Simulation summary

## tellurium disulfide (space group P-3m1, No. 164)
r2SCAN+D3(BJ) results
remark: doubtful: two programs disagree under rev-vdW-DF2
energy relative to the C2 phase: 41.42 meV atom⁻¹